[DFT (PBEsol)] monoclinic GaInO3, +3% biaxial strain in the (010) plane: longest Ga bond length in the first coordination shell = 1.913 Å, relative change in the (010) interplanar spacing = -1.822 %
[MACE-MPA-0+D3(BJ) (machine-learned potential)] trigonal Ga2InScO6 in P-3m1, -3% biaxial strain in the (10-10) plane: E(ε) − E(0) = 17.05 meV atom⁻¹, ⟨σ_∥⟩ (tension positive) = -8.119 GPa
[DFT (r2SCAN)] tetragonal MoZnSr2O6 (remark: doubtful): harmonic average of the effective mass of holes over crystal directions = 0.818 m_e
[PET-OMat-S (machine-learned potential)] monoclinic InYSi2O7 in C2, -3% uniaxial strain along [001]: E(ε) − E(0) = 4.322 meV atom⁻¹, σ (uniaxial, tension positive) = -3.514 GPa
[DFT (PBEsol)] tetragonal Nb2HfN3 in I4/mmm, -2% uniaxial strain along [001]: electronic density of states near the Fermi level (within about 0.2 eV) = 0.371 states/eV per atom, E(ε) − E(0) = 8.391 meV atom⁻¹, σ (uniaxial, tension positive) = -12.63 GPa
[PET-OMat-S (machine-learned potential)] hexagonal AlTi2As3 in P-6m2: E_f = -0.57 eV atom⁻¹
[DFT (PBE)] trigonal MnWS2Se2 in P3m1 (remark: doubtful: it includes the strain energy of another functional's geometry): E_f = -0.53 eV atom⁻¹
[DFT (r2SCAN)] AgAsNF in R3m, on the lattice of NaAsNF: computed E_g^dir = 1.657 eV
[PET-OMAD-S+D3(BJ) (machine-learned potential)] trigonal SrGeMoO6 in P312, -1.5% biaxial strain in the (11-20) plane: average volume per atom = 12.8 Å^3/atom
[SCAN] InAlO3 in R3m: computed band gap E_g = 2.86 eV
[rSCAN] monoclinic Zn6SSe5 in Cm: effective mass of electrons = 0.14 m_e
[HSE06@PBE] monoclinic AlGa3In4N8 in Pm: computed E_g^dir = 1.522 eV
[DFT (PBE)] TiMoRh3Co3 in P4mm, -0.8% biaxial strain in the (001) plane: computed band gap E_g = 0.00 eV
[HSEsol] WTe2, 2D form, +1% biaxial strain in its plane: computed band gap E_g = 1.52 eV
[PET-OMat-S (machine-learned potential)] layered NiLiO2 in R-3m, +1.5% biaxial strain in the (0001) plane: average volume per atom = 8.9 Å^3/atom
[DFT (PBE)] tetragonal HfSrSb2Te2 in P4mm (remark: without LO-TO splitting): top zone-centre optical mode = 140 cm⁻¹
[r2SCAN+rVV10] hexagonal WSnTe4 in P-6m2, -1.5% biaxial strain in the (0001) plane: electronic density of states near the Fermi level (within about 0.2 eV) = 0.382 states/eV per atom
[PET-OMat-S (machine-learned potential)] orthorhombic Al5Ta3 in Pmmm, +2% biaxial strain in the (001) plane: E(ε) − E(0) = 7.107 meV atom⁻¹, ⟨σ_∥⟩ (tension positive) = 3.364 GPa
[DFT (LDA)] rhombohedral Ga2Se2Te in R-3m: electronic density of states near the Fermi level (within about 0.2 eV) = 0.307 states/eV per atom, isotropic shear modulus μ (Hill approximation) = 20.38 GPa, isotropic Young's modulus in the Voigt–Reuss–Hill (VRH) scheme = 53.78 GPa, elastic stiffness coefficient c11 = 117.8 GPa, elastic stiffness coefficient c12 = 45.98 GPa, elastic stiffness coefficient c13 = 34.46 GPa
[PBE+U] Ge2Cr2O5 in P-3m1: electronic density of states near the Fermi level (within about 0.2 eV) = 0.285 states/eV per atom, spin polarization around the Fermi energy = 71.75 %, largest single-site spin moment (m_max) = 2.660 μ_B
[DFT (PBEsol)] monoclinic Sn2CuAu in C2/m, -3% uniaxial strain along [001]: electronic density of states near the Fermi level (within about 0.4 eV) = 0.369 states/eV per atom
[DFT (r2SCAN)] Pt3IrSi4 in Cm, -0.5% uniaxial strain along [001]: average volume per atom = 14.8 Å^3/atom
[DFT (LDA)] tetragonal Si3C in P-4m2, +2.4% biaxial strain in the (001) plane: average volume per atom = 14.8 Å^3/atom
[MACE-MPA-0 (machine-learned potential)] cubic HgS2 in Pa-3 (remark: without LO-TO splitting): top zone-centre optical mode = 467 cm⁻¹
[DFT (PBE)] cubic Zn7Mn9Sb8 in Fm-3m: unit-cell parameter a = 11.95 Å
[DFT (PBEsol)] trigonal CSi5 in P3m1: Debye temperature (elastic) = 608.0 K
[DFT (PBE)] monoclinic Ga6PNAs3Sb in Cm, +1% biaxial strain in the (010) plane: longest As bond length in the first coordination shell = 2.495 Å, relative change in the (010) interplanar spacing = -0.618 %
[DFT (PBEsol)] monoclinic SnBaF4 in P2_1: harmonic average of the effective mass of holes over crystal directions = 3.088 m_e
[MS2] perovskite RbMnF3 in Pm-3m: largest single-site spin moment (m_max) = 4.445 μ_B
[PET-OMat-S (machine-learned potential)] M-type LuTaO4 in C2/c: lowest ω_opt(Γ) (< 0 if imaginary) = 99.65 cm⁻¹
[MACE-MPA-0 (machine-learned potential)] rhombohedral Si2GeSn in R3m, -1.2% biaxial strain in the (0001) plane: E(ε) − E(0) = 2.874 meV atom⁻¹, ⟨σ_∥⟩ (tension positive) = -1.583 GPa
[DFT (LDA)] HfPtS4 in P2/m: average volume per atom = 19.1 Å^3/atom